First-principles data

According to DFT (r2SCAN), ordered Mg0.75Zn0.25O (Cmmm, no. 65) has an isochoric specific heat capacity (298 K) of 0.754 J g⁻¹ K⁻¹.

According to r2SCAN+rVV10, La2YScSe6 (P21/c, no. 14) has an isochoric specific heat capacity (298 K) of 0.270 J g⁻¹ K⁻¹.

At the r2SCAN+rVV10 level, CuVO4 (Imma, no. 74) shows an isochoric specific heat capacity (298 K) of 0.601 J g⁻¹ K⁻¹.

At the r2SCAN+U level, ZnCoSi2O6 (C2/c) shows an isochoric specific heat capacity (298 K) of 0.605 J g⁻¹ K⁻¹.

According to r2SCAN+U, RbVOF3 (Pbam, no. 55) has an isochoric specific heat capacity (298 K) of 0.592 J g⁻¹ K⁻¹.

According to r2SCAN+rVV10, zinc hydrazinecarboxylate (ZnC2O4N4H6) (Pc, no. 7) has an isochoric specific heat capacity (298 K) of 0.861 J g⁻¹ K⁻¹.

At the r2SCAN+rVV10 level, In2AlAs3 (I-4m2) shows an isochoric specific heat capacity (298 K) of 0.289 J g⁻¹ K⁻¹.

At the DFT (r2SCAN) level, La2Pt2O5 (P42/m, no. 84) shows an isochoric specific heat capacity (298 K) of 0.243 J g⁻¹ K⁻¹.

At the DFT (r2SCAN) level, Li5TcO6 (C2/m, no. 12) shows an isochoric specific heat capacity (298 K) of 0.967 J g⁻¹ K⁻¹.

At the r2SCAN+rVV10 level, Sr2SnSbAs (P21/m, no. 11) shows an isochoric specific heat capacity (298 K) of 0.247 J g⁻¹ K⁻¹.

According to r2SCAN+rVV10, AuInSe2 (I-42m) has an isochoric specific heat capacity (298 K) of 0.204 J g⁻¹ K⁻¹.

At the DFT (r2SCAN) level, Rb2Cu2TiS4 (P42/mcm, no. 132) shows an isochoric specific heat capacity (298 K) of 0.435 J g⁻¹ K⁻¹.

At the r2SCAN+rVV10 level, Ba6AsP3 (R3) shows an isochoric specific heat capacity (298 K) of 0.244 J g⁻¹ K⁻¹.

At the DFT (r2SCAN) level, Cu2Mg(PO4)2 (P1, no. 1) shows an isochoric specific heat capacity (298 K) of 0.629 J g⁻¹ K⁻¹.

At the DFT (r2SCAN) level, ordered Ba0.5Sr1.5Sn (Pmc21, no. 26) shows an isochoric specific heat capacity (298 K) of 0.231 J g⁻¹ K⁻¹.

At the DFT (r2SCAN) level, ScIn3S6 (P21/m) shows an isochoric specific heat capacity (298 K) of 0.394 J g⁻¹ K⁻¹.